Calculations on GaMe3 adsorbed on fluorinated bixbyite Y2O3(111), with 3.1 bridging F per nm² (0.52 intact molecules per nm²) with r²SCAN+rVV10 (remark: not checked against measurements) yield an adsorption energy (negative if bound) of -1.87 eV.